{"compound": "γ-TiAl", "space_group": "P4/mmm", "system": "Ba substituting for Ti, 1 in 16", "method": "OFR2", "remark": "doubtful: it includes the strain energy of another functional's geometry", "energy of substitution [eV]": 4.09}